First-principles data

Formula & Case & Method & Remark & Result \\
\hline
bare Al(111) & surface Al atom (bonded to 9 Al, and to Cl of the adsorbate; 0.2 Å above the adsorbate-free surface's top heavy atom) beside reacted SiHCl3 (split into Cl2HSi (on Al) and Cl (on Al)), coverage 0.91 per nm² & RPBE ΔSCF on r2SCAN+rVV10 geometries & its lab check passed, but had no case like this; other products may be lower & BE(Al 2p3/2) relative to the Fermi edge with single-line experimental calibration 73.00 eV; binding energy offset of the aluminum 2p3/2 photoemission peak from the substrate's own peak 0.36 eV \\
bare a-Al2O3 & surface Al atom (bonded to 3 O, and to Cl of the adsorbate; 0.5 Å below the adsorbate-free surface's top heavy atom) beside intact adsorbed AlCl3, coverage = 0.90/nm2 & PBEsol ΔSCF on r2SCAN+rVV10 geometries & its lab check passed, but had no case like this; one small patch, and a learned potential made the glass; partly dissociated, with a bond stretched by over 18%; its calibration, in a metal, may not carry over; a bond of the surface opens & Al 2p3/2 binding energy (referenced to the vacuum level of the adsorbate-free surface, calibrated to one measured line) 80.52 eV \\
bare AlN(10-10) & surface Al atom (bonded to 3 N, and to C of the adsorbate; 0.1 Å above the adsorbate-free surface's top heavy atom) beside the adsorbed product of the step ZnEt2 → ZnEt* + Et*, coverage 1.08 per nm² & PBEsol ΔSCF on r2SCAN+rVV10 geometries & its lab check passed, but had no case like this; its calibration, in a metal, may not carry over; the product may have lower forms & Al 2p3/2 binding energy (referenced to the vacuum level of the adsorbate-free surface, calibrated to one measured line) 77.48 eV \\